First-principles data

Crystal  Space group  Case  Functional  Result
orthorhombic Na$_3$VO$_4$  Imma, #74  -  r2SCAN, harmonic  softest optical mode frequency at the Γ point (r2SCAN, negative for an unstable mode) 64 cm-1; r2SCAN maximum zone-center phonon frequency without the nonanalytic correction 848 cm-1; lowest phonon frequency at cell-doubling wave vectors from r2SCAN (negative values denote imaginary modes) 38 cm-1; frequency of the leading phonon instability in r²SCAN (negative, 0 if no mode is unstable) 0 cm-1; highest r2SCAN phonon frequency 901 cm-1; mean phonon wavenumber at the r²SCAN level 341 cm-1
orthorhombic Ba$_7$Ca$_8$SnO$_{16}$  Pmn2$_1$, #31  -  r2SCAN, harmonic  softest optical mode frequency at the Γ point (r2SCAN, negative for an unstable mode) 31 cm-1; r2SCAN maximum zone-center phonon frequency without the nonanalytic correction 557 cm-1; lowest phonon frequency at cell-doubling wave vectors from r2SCAN (negative values denote imaginary modes) 15 cm-1; frequency of the leading phonon instability in r²SCAN (negative, 0 if no mode is unstable) 0 cm-1; highest r2SCAN phonon frequency 562 cm-1; mean phonon wavenumber at the r²SCAN level 240 cm-1
orthorhombic LaAl$_2$N$_3$  Cmc2$_1$, #36  -  r2SCAN, harmonic  softest optical mode frequency at the Γ point (r2SCAN, negative for an unstable mode) 102 cm-1; r2SCAN maximum zone-center phonon frequency without the nonanalytic correction 761 cm-1; lowest phonon frequency at cell-doubling wave vectors from r2SCAN (negative values denote imaginary modes) 2 cm-1; frequency of the leading phonon instability in r²SCAN (negative, 0 if no mode is unstable) 0 cm-1; highest r2SCAN phonon frequency 821 cm-1; mean phonon wavenumber at the r²SCAN level 425 cm-1
cubic Au$_3$GaAl$_8$  Pm$\bar{3}$m, #221  -  r2SCAN, harmonic  softest optical mode frequency at the Γ point (r2SCAN, negative for an unstable mode) 88 cm-1; r2SCAN maximum zone-center phonon frequency without the nonanalytic correction 356 cm-1; lowest phonon frequency at cell-doubling wave vectors from r2SCAN (negative values denote imaginary modes) 43 cm-1; frequency of the leading phonon instability in r²SCAN (negative, 0 if no mode is unstable) 0 cm-1; highest r2SCAN phonon frequency 356 cm-1; mean phonon wavenumber at the r²SCAN level 210 cm-1
triclinic Sr$_7$CuPd$_8$F$_{48}$  P$\bar{1}$, #2  -  harmonic phonons (r2SCAN, with PBEsol+U's Born charges)  softest optical mode frequency at the Γ point (r2SCAN, negative for an unstable mode) -36 cm-1; r2SCAN maximum zone-center phonon frequency without the nonanalytic correction 655 cm-1; lowest phonon frequency at cell-doubling wave vectors from r2SCAN (negative values denote imaginary modes) -35 cm-1; frequency of the leading phonon instability in r²SCAN (negative, 0 if no mode is unstable) -36 cm-1; highest r2SCAN phonon frequency 655 cm-1
tetragonal CaIr$_2$Si$_2$  I4/mmm, #139  -  r2SCAN, harmonic  softest optical mode frequency at the Γ point (r2SCAN, negative for an unstable mode) 132 cm-1; r2SCAN maximum zone-center phonon frequency without the nonanalytic correction 454 cm-1; lowest phonon frequency at cell-doubling wave vectors from r2SCAN (negative values denote imaginary modes) 71 cm-1; frequency of the leading phonon instability in r²SCAN (negative, 0 if no mode is unstable) 0 cm-1; highest r2SCAN phonon frequency 454 cm-1; mean phonon wavenumber at the r²SCAN level 235 cm-1
tetragonal Ba$_5$Sb$_2$O$_2$  P4/mmm, #123  -  r2SCAN, harmonic  softest optical mode frequency at the Γ point (r2SCAN, negative for an unstable mode) 45 cm-1; r2SCAN maximum zone-center phonon frequency without the nonanalytic correction 357 cm-1; lowest phonon frequency at cell-doubling wave vectors from r2SCAN (negative values denote imaginary modes) 17 cm-1; frequency of the leading phonon instability in r²SCAN (negative, 0 if no mode is unstable) 0 cm-1; highest r2SCAN phonon frequency 357 cm-1; mean phonon wavenumber at the r²SCAN level 115 cm-1
orthorhombic Al$_2$TeO$_6$  Pnma, #62  -  r2SCAN, harmonic  softest optical mode frequency at the Γ point (r2SCAN, negative for an unstable mode) 139 cm-1; r2SCAN maximum zone-center phonon frequency without the nonanalytic correction 843 cm-1; lowest phonon frequency at cell-doubling wave vectors from r2SCAN (negative values denote imaginary modes) 83 cm-1; frequency of the leading phonon instability in r²SCAN (negative, 0 if no mode is unstable) 0 cm-1; highest r2SCAN phonon frequency 862 cm-1; mean phonon wavenumber at the r²SCAN level 476 cm-1
triclinic Be$_{15}$In$_2$Ge$_{15}$N$_{32}$  P1, #1  -  r2SCAN, harmonic  softest optical mode frequency at the Γ point (r2SCAN, negative for an unstable mode) 122 cm-1; r2SCAN maximum zone-center phonon frequency without the nonanalytic correction 882 cm-1; lowest phonon frequency at cell-doubling wave vectors from r2SCAN (negative values denote imaginary modes) 84 cm-1; frequency of the leading phonon instability in r²SCAN (negative, 0 if no mode is unstable) 0 cm-1; highest r2SCAN phonon frequency 914 cm-1; mean phonon wavenumber at the r²SCAN level 523 cm-1
orthorhombic WB  Pnma, #62  -  r2SCAN, harmonic  softest optical mode frequency at the Γ point (r2SCAN, negative for an unstable mode) 95 cm-1; r2SCAN maximum zone-center phonon frequency without the nonanalytic correction 695 cm-1; lowest phonon frequency at cell-doubling wave vectors from r2SCAN (negative values denote imaginary modes) 37 cm-1; frequency of the leading phonon instability in r²SCAN (negative, 0 if no mode is unstable) 0 cm-1; highest r2SCAN phonon frequency 710 cm-1; mean phonon wavenumber at the r²SCAN level 363 cm-1
D019 YAl3  P63/mmc  -  r2SCAN, harmonic  softest optical mode frequency at the Γ point (r2SCAN, negative for an unstable mode) 132 cm-1; r2SCAN maximum zone-center phonon frequency without the nonanalytic correction 332 cm-1; lowest phonon frequency at cell-doubling wave vectors from r2SCAN (negative values denote imaginary modes) 69 cm-1; frequency of the leading phonon instability in r²SCAN (negative, 0 if no mode is unstable) 0 cm-1; highest r2SCAN phonon frequency 333 cm-1; mean phonon wavenumber at the r²SCAN level 223 cm-1
rhombohedral TiNbN$_2$  R$\bar{3}$m, #166  -  r2SCAN, harmonic  softest optical mode frequency at the Γ point (r2SCAN, negative for an unstable mode) 126 cm-1; r2SCAN maximum zone-center phonon frequency without the nonanalytic correction 548 cm-1; lowest phonon frequency at cell-doubling wave vectors from r2SCAN (negative values denote imaginary modes) -201 cm-1; frequency of the leading phonon instability in r²SCAN (negative, 0 if no mode is unstable) -201 cm-1; highest r2SCAN phonon frequency 583 cm-1
monoclinic BaBi$_2$Ru$_8$O$_{24}$  Cm, #8  -  harmonic phonons (r2SCAN+rVV10, with PBEsol+U's Born charges)  softest optical mode frequency at the Γ point (r2SCAN, negative for an unstable mode) 25 cm-1; r2SCAN maximum zone-center phonon frequency without the nonanalytic correction 679 cm-1; lowest phonon frequency at cell-doubling wave vectors from r2SCAN (negative values denote imaginary modes) 12 cm-1; frequency of the leading phonon instability in r²SCAN (negative, 0 if no mode is unstable) 0 cm-1; highest r2SCAN phonon frequency 698 cm-1; mean phonon wavenumber at the r²SCAN level 363 cm-1
rhombohedral InAl(BO$_3$)$_2$  R$\bar{3}$, #148  -  r2SCAN, harmonic  softest optical mode frequency at the Γ point (r2SCAN, negative for an unstable mode) 200 cm-1; r2SCAN maximum zone-center phonon frequency without the nonanalytic correction 1258 cm-1; lowest phonon frequency at cell-doubling wave vectors from r2SCAN (negative values denote imaginary modes) 124 cm-1; frequency of the leading phonon instability in r²SCAN (negative, 0 if no mode is unstable) 0 cm-1; highest r2SCAN phonon frequency 1422 cm-1; mean phonon wavenumber at the r²SCAN level 571 cm-1
tetragonal Mg$_2$Zr$_3$N$_5$  I4/mmm, #139  -  r2SCAN, harmonic  softest optical mode frequency at the Γ point (r2SCAN, negative for an unstable mode) 120 cm-1; r2SCAN maximum zone-center phonon frequency without the nonanalytic correction 671 cm-1; lowest phonon frequency at cell-doubling wave vectors from r2SCAN (negative values denote imaginary modes) 73 cm-1; frequency of the leading phonon instability in r²SCAN (negative, 0 if no mode is unstable) 0 cm-1; highest r2SCAN phonon frequency 690 cm-1; mean phonon wavenumber at the r²SCAN level 361 cm-1
tetragonal Lu$_2$InSi$_2$  P4/mbm, #127  -  r2SCAN, harmonic  softest optical mode frequency at the Γ point (r2SCAN, negative for an unstable mode) 70 cm-1; r2SCAN maximum zone-center phonon frequency without the nonanalytic correction 426 cm-1; lowest phonon frequency at cell-doubling wave vectors from r2SCAN (negative values denote imaginary modes) 49 cm-1; frequency of the leading phonon instability in r²SCAN (negative, 0 if no mode is unstable) 0 cm-1; highest r2SCAN phonon frequency 426 cm-1; mean phonon wavenumber at the r²SCAN level 171 cm-1
langasite-type Ba$_3$Ga$_3$NbSi$_2$O$_{14}$  -  -  r2SCAN, harmonic  softest optical mode frequency at the Γ point (r2SCAN, negative for an unstable mode) 82 cm-1; r2SCAN maximum zone-center phonon frequency without the nonanalytic correction 998 cm-1; lowest phonon frequency at cell-doubling wave vectors from r2SCAN (negative values denote imaginary modes) 56 cm-1; frequency of the leading phonon instability in r²SCAN (negative, 0 if no mode is unstable) 0 cm-1; highest r2SCAN phonon frequency 1032 cm-1; mean phonon wavenumber at the r²SCAN level 385 cm-1
Sr2NiO4  I4/mmm  -  r2SCAN, harmonic  softest optical mode frequency at the Γ point (r2SCAN, negative for an unstable mode) 130 cm-1; r2SCAN maximum zone-center phonon frequency without the nonanalytic correction 501 cm-1; lowest phonon frequency at cell-doubling wave vectors from r2SCAN (negative values denote imaginary modes) -86 cm-1; frequency of the leading phonon instability in r²SCAN (negative, 0 if no mode is unstable) -86 cm-1; highest r2SCAN phonon frequency 578 cm-1
MgCo3B2  P6/mmm  -  r2SCAN, harmonic  softest optical mode frequency at the Γ point (r2SCAN, negative for an unstable mode) 121 cm-1; r2SCAN maximum zone-center phonon frequency without the nonanalytic correction 698 cm-1; lowest phonon frequency at cell-doubling wave vectors from r2SCAN (negative values denote imaginary modes) 70 cm-1; frequency of the leading phonon instability in r²SCAN (negative, 0 if no mode is unstable) 0 cm-1; highest r2SCAN phonon frequency 759 cm-1; mean phonon wavenumber at the r²SCAN level 344 cm-1
Lu2BeSiO6  P21/c  element: Be  r2SCAN, harmonic  softest optical mode frequency at the Γ point (r2SCAN, negative for an unstable mode) -169 cm-1; r2SCAN maximum zone-center phonon frequency without the nonanalytic correction 762 cm-1; lowest phonon frequency at cell-doubling wave vectors from r2SCAN (negative values denote imaginary modes) -198 cm-1; frequency of the leading phonon instability in r²SCAN (negative, 0 if no mode is unstable) -198 cm-1; highest r2SCAN phonon frequency 797 cm-1
orthorhombic RaSmCdPSe$_2$  Cmcm, #63  -  r2SCAN+rVV10, harmonic  softest optical mode frequency at the Γ point (r2SCAN, negative for an unstable mode) 47 cm-1; r2SCAN maximum zone-center phonon frequency without the nonanalytic correction 305 cm-1; lowest phonon frequency at cell-doubling wave vectors from r2SCAN (negative values denote imaginary modes) 26 cm-1; frequency of the leading phonon instability in r²SCAN (negative, 0 if no mode is unstable) 0 cm-1; highest r2SCAN phonon frequency 326 cm-1; mean phonon wavenumber at the r²SCAN level 130 cm-1
cubic TlBi$_{12}$O$_{20}$  I23, #197  -  r2SCAN, harmonic  softest optical mode frequency at the Γ point (r2SCAN, negative for an unstable mode) 42 cm-1; r2SCAN maximum zone-center phonon frequency without the nonanalytic correction 593 cm-1; lowest phonon frequency at cell-doubling wave vectors from r2SCAN (negative values denote imaginary modes) 31 cm-1; frequency of the leading phonon instability in r²SCAN (negative, 0 if no mode is unstable) 0 cm-1; highest r2SCAN phonon frequency 594 cm-1; mean phonon wavenumber at the r²SCAN level 240 cm-1
hexagonal La$_2$AgPO$_2$  P6$_3$/mmc, #194  -  r2SCAN, harmonic  softest optical mode frequency at the Γ point (r2SCAN, negative for an unstable mode) 57 cm-1; r2SCAN maximum zone-center phonon frequency without the nonanalytic correction 544 cm-1; lowest phonon frequency at cell-doubling wave vectors from r2SCAN (negative values denote imaginary modes) 31 cm-1; frequency of the leading phonon instability in r²SCAN (negative, 0 if no mode is unstable) 0 cm-1; highest r2SCAN phonon frequency 544 cm-1; mean phonon wavenumber at the r²SCAN level 207 cm-1
cubic ZrPtGe  F$\bar{4}$3m, #216  -  r2SCAN, harmonic  softest optical mode frequency at the Γ point (r2SCAN, negative for an unstable mode) 174 cm-1; r2SCAN maximum zone-center phonon frequency without the nonanalytic correction 211 cm-1; lowest phonon frequency at cell-doubling wave vectors from r2SCAN (negative values denote imaginary modes) 82 cm-1; frequency of the leading phonon instability in r²SCAN (negative, 0 if no mode is unstable) 0 cm-1; highest r2SCAN phonon frequency 248 cm-1; mean phonon wavenumber at the r²SCAN level 164 cm-1